[GGA-PBEsol] monoclinic Nb5W (space group #12): volume = 17.1 Å³/atom
[HSE06+D3(BJ)] monoclinic Sn3S4Se2 (space group #12), uniaxially strained by -4.5% along [010]: volume = 22.3 Å³/atom
[r²SCAN] monoclinic ScAgSSe (space group #8): volume = 20.8 Å³/atom
[PET-OMat-S (machine-learned potential)] BeHg3S4 (space group P-43m): volume = 23.1 Å³/atom
[AM05] tetragonal LiRu2B2 (space group #127): volume = 9.4 Å³/atom
[r2SCAN+SOC] B7PSb6 (space group I-4m2): volume = 17.1 Å³/atom
[PET-OMat-S (machine-learned potential)] tetragonal SrMg6In2 (space group #123): volume = 26.2 Å³/atom
[HISS] tetragonal Ag2Cu2Sn (space group #107): volume = 16.8 Å³/atom